| compound | symmetry | theory | result |
|---|---|---|---|
| tetragonal MnPdPt | #139 | DFT-r2SCAN | bulk modulus K 177 GPa |
| Ru2VO6 | Pc | r²SCAN+U | highest magnetic moment on any atom 0.82 Bohr magnetons; magnetization 0.00 T |
| Th2SbN | P4/nmm | DFT-r2SCAN | net spin moment 0.00 μ_B/atom |
| KFeSiO4 | P63 | r²SCAN+U | highest magnetic moment on any atom 3.81 Bohr magnetons; magnetization 0.00 T; magnetic energy difference ΔE = E_other − EFM (lowest-energy other order) -9 meV per magnetic atom |
| monoclinic AgSbO₂(OH)₂ | #14 | r²SCAN+rVV10 | bulk modulus K 89 GPa |
| monoclinic Cu₂ScO₄ | #15 | r²SCAN+U | energy lowering from the most stable collinear to a spiral spin structure 0.0 meV per magnetic atom; fraction of the spin-twist energy cost canceled by competing exchange interactions 50 %; angular deviation δθ from collinearity for the nearest twisted spin pair in the magnetic spiral 0.00 °; spin-spiral rotation angle per unit length 0 ° per nm |
| monoclinic CsEuYF₇ | #8 | r²SCAN+rVV10 | V/N 17.9 A^3/atom |
| monoclinic Ba₂NiPdO₅ | #14 | r²SCAN+U | ρ_calc 6.23 g/cm^3; energy above the convex hull of competing phases 45 meV/atom |